Calculated properties

formula & symmetry & case & theory & remark & result \\
\hline
YCuAs₂ & P4/nmm, #129 & silicon replacing arsenic (4-fold site), 1 of 16 replaced & DFT (r2SCAN) & - & mean density of states in a window of roughly ±0.4 eV centred on EF 0.277 states/eV per atom \\
Ga₃Al₃N₅P & P3m1, #156 & neutral phosphorus-on-nitrogen antisite defect (site 1 of 5), supercell size: 36 atoms & DFT (LDA) & - & mean density of states in a window of roughly ±0.4 eV centred on EF 0.063 states/eV per atom \\
PdAs₂ & I4/mmm, #139 & neutral arsenic self-interstitial, supercell size: 27 atoms & DFT-PBE & - & mean density of states in a window of roughly ±0.4 eV centred on EF 0.392 states/eV per atom \\
NbMoS₄ & P6̄m2, #187 & with +3% equibiaxial strain applied parallel to (0001) & DFT (LDA) & - & mean density of states in a window of roughly ±0.4 eV centred on EF 0.377 states/eV per atom \\
FeCoPtNi & Pmmm, #47 & gold replacing platinum, doped with 12.5% gold and biaxially strained by -1% in the (001) plane (tetragonal {001}) & DFT-PBE & - & mean density of states in a window of roughly ±0.4 eV centred on EF 0.806 states/eV per atom; spin polarization P close to the Fermi level -48.77 %; M_tot per cell 44.68 μ_B; maximum site-projected spin moment 2.907 μ_B \\
TiWTe3S & - & sheet & DFT-PBEsol & - & mean density of states in a window of roughly ±0.4 eV centred on EF 0.572 states/eV per atom; enthalpy of mixing from the two-dimensional end members W₂Te₃S and Ti₂Te₃S of the same structure type 21.67 meV atom⁻¹ \\
PtPdSi & I4̄m2, #119 & - & WC & - & mean density of states in a window of roughly ±0.4 eV centred on EF 0.412 states/eV per atom \\
ordered Ge₀.₂₅Si₀.₇₅ & R3̄, #148 & neutral silicon-site vacancy, supercell size: 32 atoms & GFN1-xTB (tight binding) & - & mean density of states in a window of roughly ±0.4 eV centred on EF 0.300 states/eV per atom \\
Ru₂Pt & R32, #155 & nickel replacing platinum, 12.5% Ni doping & revTPSS & - & mean density of states in a window of roughly ±0.4 eV centred on EF 1.125 states/eV per atom \\
ordered NbAs₀.₅P₀.₅ & Imm2, #44 & germanium replacing arsenic, 20% Ge doping & AM05 & doubtful & mean density of states in a window of roughly ±0.4 eV centred on EF 0.348 states/eV per atom \\
TiMo₂TaS₈ & Pmm2, #25 & - & GFN1-xTB (tight binding) & - & mean density of states in a window of roughly ±0.4 eV centred on EF 0.597 states/eV per atom \\
TiMoCS & P6̄m2, #187 & phosphorus replacing sulfur (next to 6 Mo), 25% P doping & DFT-PBE & - & mean density of states in a window of roughly ±0.4 eV centred on EF 0.499 states/eV per atom \\